Computed values

orthorhombic NaO3Ru (Pnma); r²SCAN; highest magnetic moment on any atom 1.29 μ_B; saturation magnetization 0.00 T; energy by which FM order is favored over the best competing order -152 meV per magnetic atom
K2Pt3TiCl12 (P-1), (001) surface; r²SCAN; surface formation energy 0.03 J m-2
monoclinic O5RuY2 (P21/c); r²SCAN; volume per atom 11.8 Å3/atom
monoclinic molybdenum tetrafluoride (P21/c); r2SCAN+U+rVV10; density 4.43 g/cm3; energy relative to competing phases 48 meV per atom
monoclinic AsSe2 (P21); r²SCAN; density 4.69 g/cm3; energy relative to competing phases 26 meV per atom; energy of cohesion 2.73 eV per atom
MnGa2Si3 (Cmcm); r²SCAN; magnetic moment 0.00 μB/atom
orthorhombic FeRu4Ta3 (Pbam); r²SCAN; magnetic moment 0.00 μB/atom
cubic C8MnTi7 (Fm-3m); r²SCAN; magnetic moment 0.17 μB/atom
tetragonal CuV (P4/mmm); r²SCAN; volume per atom 13.4 Å3/atom
Sn2C (P3m1); r²SCAN; volume per atom 28.2 Å3/atom
cubic Bi4CdIn3Li (P-43m); r2SCAN+rVV10; K0 38 GPa
FeTi2O6 (P42/mnm); a test of r2SCAN+U's magnetic order (no splitting calculated) (remark: not an altermagnet); HSE06-calculated average altermagnetic (AM) splitting of opposite-spin bands 0.000 eV
triclinic Al2Mg2O5 (P-1); r²SCAN; enthalpy of formation -3.15 eV per atom
monoclinic rubidium metaphosphate(100) slab (P21/c); r²SCAN; surface formation energy 0.29 J m-2
tetragonal Ca2Cl2Fe2O5Sr (I4/mmm); HSE; theoretical smallest valence-to-conduction band separation at the same k-point 3.71 eV
AuF4 (Fdd2); HSE06+D3; enthalpy of formation -0.72 eV per atom
rhombohedral As2LiSn2 (R-3m); rev-vdW-DF2; isolated-layer ionization energy IE (work function if metallic) 4.83 eV; vacuum-level shift from one side of a freestanding layer to the other 0.00 eV; theoretical bandgap difference ΔEg (isolated layer minus bulk crystal) 0.00 eV; isolated-layer net areal moment density m/A 0 μB per nm²; E_exf 56.8 meV/Å²
Fe3V2O8 (Cmc21); r2SCAN+U; K0 156 GPa
hexagonal vanadium monosulfide (P63/mmc); HSE; theoretical smallest valence-to-conduction band separation at the same k-point 2.76 eV
monoclinic AuO4Sb (C2/c); r²SCAN; magnetic moment 0.00 μB/atom
tetragonal CoH4Na (P4/mmm); r²SCAN; first-step weight loss due to H2 release 2.35 %
Fe32AsSe8S23 (Cmm2); r²SCAN; highest magnetic moment on any atom 2.97 μ_B
MgV3Si2O8 (Cmcm), (201) surface; r2SCAN+U; E_vac − E_VBM 4.70 eV
trigonal Li7N3Ni2 (P-3m1); r²SCAN; theoretical smallest valence-to-conduction band separation at the same k-point 0.28 eV
tetragonal BrSbSe2Zn4 (I-42m); r2SCANh; theoretical band-gap energy 1.84 eV
triclinic AgLaO4Ru (P1); r2SCAN+U; enthalpy of formation -1.88 eV per atom
tetragonal OScZn (P4/nmm); r²SCAN; volume per atom 15.8 Å3/atom
trigonal IK3O3Te (P3); r²SCAN; density 2.76 g/cm3; energy relative to competing phases 79 meV per atom; energy of cohesion 3.40 eV per atom
monoclinic BiFeMnO12Sb2Sr3(001) slab (Cc); r²SCAN (remark: may be polar); surface formation energy 0.94 J m-2
monoclinic RuSbTc5 (P21/m); r²SCAN; density 11.35 g/cm3; energy relative to competing phases 119 meV per atom; energy of cohesion 5.69 eV per atom; electronic DOS g(EF) 1.03 per eV per atom
cubic perovskite SrCoO3 (Pm-3m); r²SCAN; theoretical band-gap energy 0.00 eV
vanadium dioxide(M); r2SCAN+U; density 4.64 g/cm3; energy relative to competing phases 9 meV per atom [experiment: density 4.65 g/cm³]